DFT results

When a two-dimensional structure of I2 Te2 Th1 is calculated with r2SCAN+D3(BJ), the IP is 5.7 eV. When a two-dimensional structure of MgZnCl4 (magnesium zinc chloride) is calculated with HSE, the IP is 8.9 eV. We ran GGA-PBE on a two-dimensional structure of Bi2 Sb4 Se3 Te6 (isotropic in-plane strain of +1%) and found that its IP is 5.2 eV. We ran WC on a two-dimensional structure of PbS (lead sulfide) and found that its IP is 4.4 eV. We ran GGA-PBE on a two-dimensional structure of InGaSe2 (indium gallium selenide) (remark: doubtful) and found that its IP is 5.8 eV. When a two-dimensional structure of Ge1 O3 Ti1 is calculated with GGA-PBEsol, the IP is 5.7 eV. When a two-dimensional structure of Mo1 S2 Te2 W1 is calculated with GGA-PBEsol, the IP is 5.1 eV. We ran GGA-PBE on a two-dimensional structure of Mo1 S2 Se6 W3 (isotropic in-plane strain of +1.5%) (remark: doubtful) and found that its IP is 5.2 eV. We ran HSE on a two-dimensional structure of InTe (indium telluride) and found that its IP is 5.4 eV. We ran r²SCAN on a two-dimensional structure of InSe (indium selenide) and found that its IP is 6.2 eV. We ran r²SCAN on a two-dimensional structure of PbHgSe2 (lead mercury selenide) (isotropic in-plane strain of +0.75%) (remark: doubtful) and found that its IP is 6.2 eV. When a two-dimensional structure of In6 S1 Se4 Te1 is calculated with PBE+rVV10L (remark: doubtful), the IP is 5.8 eV. When a two-dimensional structure of PbSnO2 (lead tin oxide) (isotropic in-plane strain of +1.6%) is calculated with GGA-PBE, the IP is 4.6 eV. When a two-dimensional structure of Pt1 Se2 Te2 Zr1 (isotropic in-plane strain of +3%) is calculated with revTPSS (remark: doubtful), the IP is 5.1 eV. We ran HSE06@PBE on a two-dimensional structure of MoSe2 (molybdenum selenide) (isotropic in-plane strain of -1%) and found that its IP is 5.4 eV. When a two-dimensional structure of V2MoO8 (vanadium molybdenum oxide) (+1% uniaxial strain along the shortest lattice vector, other dimensions fixed) is calculated with rSCAN (remark: doubtful), the IP is 8.8 eV.